* Ge3Si7 (Imm2), +1% uniaxial strain along [010], other dimensions held: Tersoff (force field) lowest zone-center optical phonon frequency (negative if imaginary) 103.8 cm-1
* Rb3SbSe4 (I-43m, No. 217): PET-OMAD-S (machine-learned potential) lowest zone-center optical phonon frequency (negative if imaginary) 44.84 cm-1
* Be5Se2Te3 (I-4m2, No. 119): PET-OMAD-S (machine-learned potential) lowest zone-center optical phonon frequency (negative if imaginary) 67.95 cm-1
* In3AsS2 (Immm, No. 71): SevenNet-0 (machine-learned potential) lowest zone-center optical phonon frequency (negative if imaginary) -65.74 cm-1